First-principles data

BaCu2(AsO4)2 [P21/c] / DFT (r2SCAN) / mean vibrational wavenumber of the Ba sublattice 89 cm-1 / mean vibrational wavenumber of the Cu sublattice 194 cm-1 / mean vibrational wavenumber of the As sublattice 324 cm-1 / mean vibrational wavenumber of the O sublattice 453 cm-1
LuRe2 [P63/mmc] / DFT (r2SCAN) / mean vibrational wavenumber of the Lu sublattice 120 cm-1 / mean vibrational wavenumber of the Re sublattice 135 cm-1
TbCrO4 [I4122] / r2SCAN+U / mean vibrational wavenumber of the Tb sublattice 134 cm-1 / mean vibrational wavenumber of the Cr sublattice 404 cm-1 / mean vibrational wavenumber of the O sublattice 423 cm-1
KIn(SeO3)2 [Pnma] / DFT (r2SCAN) / mean vibrational wavenumber of the K sublattice 138 cm-1 / mean vibrational wavenumber of the In sublattice 164 cm-1 / mean vibrational wavenumber of the Se sublattice 254 cm-1 / mean vibrational wavenumber of the O sublattice 422 cm-1
Sr2SnO4 [P42/ncm] / DFT (r2SCAN) / mean vibrational wavenumber of the Sr sublattice 137 cm-1 / mean vibrational wavenumber of the Sn sublattice 226 cm-1 / mean vibrational wavenumber of the O sublattice 375 cm-1
BaCaZnBi2 [Cmc21] / r2SCAN+rVV10 / average phonon frequency 100 cm-1 / Debye temperature from the first moment of the phonon density of states 192 K / largest frequency gap in the phonon band structure 0 cm-1 / ZPE 18.6 meV/atom / mass-specific isochoric heat capacity at 298 K 0.184 J/g·K
ZnGeN2 [P21/c] / DFT (r2SCAN) / mean vibrational wavenumber of the Zn sublattice 185 cm-1 / mean vibrational wavenumber of the Ge sublattice 277 cm-1 / mean vibrational wavenumber of the N sublattice 584 cm-1
CaZn(TeO3)2 [C2/c] / r2SCAN+rVV10 / mean vibrational wavenumber of the Ca sublattice 214 cm-1 / mean vibrational wavenumber of the Zn sublattice 185 cm-1 / mean vibrational wavenumber of the Te sublattice 182 cm-1 / mean vibrational wavenumber of the O sublattice 410 cm-1
CuAlCr4S8 [F-43m] / DFT (r2SCAN) / mean vibrational wavenumber of the Cu sublattice 129 cm-1 / mean vibrational wavenumber of the Al sublattice 321 cm-1 / mean vibrational wavenumber of the Cr sublattice 236 cm-1 / mean vibrational wavenumber of the S sublattice 280 cm-1
In2MoSbO8 [Cmmm] / r2SCAN+U / mean vibrational wavenumber of the In sublattice 179 cm-1 / mean vibrational wavenumber of the Mo sublattice 251 cm-1 / mean vibrational wavenumber of the Sb sublattice 231 cm-1 / mean vibrational wavenumber of the O sublattice 453 cm-1
La2CrSbO7 [Imma] / r2SCAN+U / mean vibrational wavenumber of the La sublattice 139 cm-1 / mean vibrational wavenumber of the Cr sublattice 278 cm-1 / mean vibrational wavenumber of the Sb sublattice 239 cm-1 / mean vibrational wavenumber of the O sublattice 419 cm-1
Ba5SrO6 [C2/m] / DFT (r2SCAN) / mean vibrational wavenumber of the Ba sublattice 96 cm-1 / mean vibrational wavenumber of the Sr sublattice 126 cm-1 / mean vibrational wavenumber of the O sublattice 236 cm-1
Ca3MnN3 [Cmcm] / DFT (r2SCAN) / mean vibrational wavenumber of the Ca sublattice 214 cm-1 / mean vibrational wavenumber of the Mn sublattice 305 cm-1 / mean vibrational wavenumber of the N sublattice 437 cm-1
MgHgSe2 [Cm] / r2SCAN+rVV10 / mean vibrational wavenumber of the Mg sublattice 248 cm-1 / mean vibrational wavenumber of the Hg sublattice 58 cm-1 / mean vibrational wavenumber of the Se sublattice 140 cm-1
Cu2Cr3TiS8 [R-3m] / DFT (r2SCAN) / mean vibrational wavenumber of the Cu sublattice 147 cm-1 / mean vibrational wavenumber of the Cr sublattice 218 cm-1 / mean vibrational wavenumber of the Ti sublattice 175 cm-1 / mean vibrational wavenumber of the S sublattice 271 cm-1
GdLu3S6 [P21/m] / DFT (r2SCAN) / mean vibrational wavenumber of the Gd sublattice 103 cm-1 / mean vibrational wavenumber of the Lu sublattice 104 cm-1 / mean vibrational wavenumber of the S sublattice 242 cm-1
spinel ZnRh2O4 / DFT (r2SCAN) / mean vibrational wavenumber of the Zn sublattice 179 cm-1 / mean vibrational wavenumber of the Rh sublattice 264 cm-1 / mean vibrational wavenumber of the O sublattice 497 cm-1
In2S [P31m] / r2SCAN+rVV10 / mean vibrational wavenumber of the In sublattice 72 cm-1 / mean vibrational wavenumber of the S sublattice 157 cm-1
N-phase NaNbO3 / DFT (r2SCAN) / mean vibrational wavenumber of the Na sublattice 181 cm-1 / mean vibrational wavenumber of the Nb sublattice 256 cm-1 / mean vibrational wavenumber of the O sublattice 416 cm-1
WSeS [P-6m2] / r2SCAN+rVV10 / mean vibrational wavenumber of the W sublattice 172 cm-1 / mean vibrational wavenumber of the Se sublattice 207 cm-1 / mean vibrational wavenumber of the S sublattice 329 cm-1
Sn2TeSe3 [Pm] / r2SCAN+rVV10 / average phonon frequency 125 cm-1 / Debye temperature from the first moment of the phonon density of states 240 K / largest frequency gap in the phonon band structure 0 cm-1 / ZPE 23.3 meV/atom / mass-specific isochoric heat capacity at 298 K 0.240 J/g·K
K2Cu(CO3)2 [Fdd2] / DFT (r2SCAN) / mean vibrational wavenumber of the K sublattice 130 cm-1 / mean vibrational wavenumber of the Cu sublattice 210 cm-1 / mean vibrational wavenumber of the C sublattice 989 cm-1 / mean vibrational wavenumber of the O sublattice 496 cm-1
YbI2 [P-3m1] / r2SCAN+rVV10 / mean vibrational wavenumber of the Yb sublattice 77 cm-1 / mean vibrational wavenumber of the I sublattice 80 cm-1
KNbS2 [P63/mmc] / DFT (r2SCAN) / mean vibrational wavenumber of the K sublattice 143 cm-1 / mean vibrational wavenumber of the Nb sublattice 211 cm-1 / mean vibrational wavenumber of the S sublattice 286 cm-1